DFT results

HISS run on vacant O site near the boundary between HfO2 and GaAs(110), 2.0 Å into the amorphous HfO2 from interface 1, the upper (110) face of GaAs against HfO2, at a site bonded to 3 Hf (remark: one site in one model; one charge is only metastable; the glass itself may hold the carrier; the same calculation in HSE06 missed its lab check) finished: transition level above valence band of GaAs (0/-1) = 1.73 eV
TASK run on near-interface As vacancy at Al2O3 on As-terminated GaAs(001), 3.6 Å into the GaAs from interface 1, the upper As-terminated (001) face of GaAs against Al2O3, at a site bonded to 4 Ga (remark: one site in one model; one charge is only metastable; includes a wider rearrangement of the stack; the defect moves or rebonds away from this site; the same calculation in HSE06 missed its lab check) finished: transition level above valence band of GaAs (+3/+1) = -0.39 eV, transition level above valence band of GaAs (+2/+1) = -0.78 eV
DFT (r2SCAN) run on interstitial H atom near the interface of Al0.25Ga0.75As strained in-plane to GaAs(001), 0.1 Å into the GaAs from interface 1, bonded to 1 As + 1 Ga at charge +1, bonded to 1 Ga at charge -1 (remark: one site in one model; one charge is only metastable; the same calculation in HSE06 missed its lab check) finished: transition level above valence band of GaAs (+1/0) = 0.93 eV